Within hybrid DFT (HSE06), vanadium at the strontium position in BaSr3F8 (Pm-3m) is found to have a (1-/0) level relative to the valence band maximum of 7.57 eV and a (1-/0) level's depth below the conduction band minimum of 1.05 eV. A vacant oxygen site (VO) in Lu2Si2O7 (C2/m) (crystallographic site 2c, frac. coords. [0, 0, 0.5]) was studied in DD-RSH-CAM (remark: further charges may be stable), where its (0/2+) level relative to the valence band maximum equals 5.61 eV and its (0/2+) level's depth below the conduction band minimum equals 2.93 eV.